DFT results

* TlK3F4 (Fmm2, orthorhombic): DD-r²SCANH with spin-orbit coupling Eg^dir − Eg (DD-r2SCANH) 0.02 eV